DFT results

Formula	Symmetry	System	Functional	D(E) averaged from about 0.4 eV below to about 0.4 eV above E_F [states/eV per atom]
Cd₄SnS₄Se	No. 8	neutral v_Cd (site 4 of 4), 30-site supercell	HSE06	0.128
skutterudite LaRu₄As₁₂	-	Pb_As, 1/24 substitution	r2SCAN+SOC	0.352
ZrGaAl₂	No. 123	-	LAK	0.416
ZrTi3C3N	R3m	-	TASK	0.174
AgIn2	Fm-3m	neutral In vacancy, 24-atom cell	LDA	0.374
Fe₃AlSi₂	No. 123	Co_Fe (next to 4 Al, 6 Fe and 4 Si), 1/12 substitution	PBEsol+SOC	0.527
TaNbCo₂Cu₂	No. 8	neutral v_Cu (next to 1 Co and 5 Cu), 36-site supercell	HSE06	0.743
Ba2Al	I4/mmm	neutral Ba interstitial, 27-atom cell	r2SCAN+SOC	0.854